Simulation summary

CuSnBiTe3 (P21/m), (100) surface, 9.0 Å film / vdW-DF2 (remark: doubtful) / vacuum work function: 4.33 eV
CaPdGa2Ge (I4mm), (100) surface, 8.2 Å film / PBEsol+SOC / vacuum work function: 3.93 eV
Ru4Rh3 (P63/m), (0001) surface, 8.5 Å film / HSE12 / vacuum work function: 5.01 eV
γ′-TaCo3(311) surface, film 4.3 angstroms in thickness / r2SCAN (remark: doubtful) / vacuum work function: 4.36 eV
TiRh2Al3(110) surface (P4/mmm, No. 123), film 4.2 angstroms in thickness / HSE06 / vacuum work function: 4.47 eV
WRhPt (Imm2), (100) surface, 4.1 Å film / r2SCAN / vacuum work function: 4.63 eV
V2IrC(11-20) surface (R3m, No. 160), film 8.5 angstroms in thickness / HSE06 / vacuum work function: 4.13 eV
K2CuO2, (110) film, approximately 11 Å thick, indexed in the ordered unit cell, with Hg on the outermost Cu sites / PBEsol / vacuum work function: 3.79 eV
TiSn2Pt2Se10, neutral Se-site vacancy (VSe) (next to 1 Pt and 2 Sn) in a sheet, periodic cell with 30 atoms / r2SCAN / vacuum work function: 5.18 eV
ordered Hf0.25Zr0.75N(110) surface (P4/mmm, No. 123), film 11.4 angstroms in thickness / HSE06 / vacuum work function: 2.04 eV
Ti2NbCN2(110) surface (I4/mmm, No. 139), film 8.6 angstroms in thickness / PBEsol / vacuum work function: 3.23 eV
IrZn2Ge(0001) surface (P63/mmc, No. 194), film 16.4 angstroms in thickness / rev-vdW-DF2 / vacuum work function: 4.10 eV
ScZr2Bi(110) surface (Cmcm, No. 63), film 8.3 angstroms in thickness / LDA / vacuum work function: 3.75 eV
Co2AgSn4(10-11) surface (R-3m, No. 166), film 10.7 angstroms in thickness / r2SCAN / vacuum work function: 4.43 eV
SrMgZnGa2(100) surface (I-4m2, No. 119), film 6.5 angstroms in thickness / vdW-DF3-opt1 / vacuum work function: 3.67 eV
TiPdP(001) surface (Pnma, No. 62), film 14.6 angstroms in thickness / HSE06 / vacuum work function: 3.80 eV